Al₃AgNi₂(11-20) slab [P3m1], t_film = 5.6 Å; DFT (LDA); work function φ: 4.43 eV